First-principles data

Within HISS, an O vacancy near the interface of a SiO₂ layer on the polar faces of GaN (GaN(0001̄)/a-SiO₂, N face, interface 2, 4.1 Å into a-SiO₂, site coordinated by 2 Si) (remark: one site in one model; shallow levels aren't counted) is found to have a lowest-energy charge state with the Fermi level at the GaN valence band edge of 2 e and a stable charge q at the GaN conduction-band edge Fermi level position of 0.00 e.